Within rev-vdW-DF2, the elementary step CH3CHC(O)CHCCC* + O* → CH2CHC(O)CHCCC* + OH* on Ir(211) (remark: not checked against measurements) is found to have an energy of reaction with all species adsorbed separately of -0.22 eV.